Simulation summary

Formula; Space group; Method; Bare intraband plasma frequency ħω_p [eV]; Lowest unscreened intraband plasma energy over electric-field directions [eV]; First (lowest) plasmon energy [eV]; Negative of the ratio of the real to the imaginary part of the permittivity at 633 nm; Solar energy absorption of an opaque layer [%]; Luminous transmittance of a 10 nm thick film [%]
ScZr2; C2/m; r2SCAN; 2.67; 2.14; 8.91; 0.07; 39; 18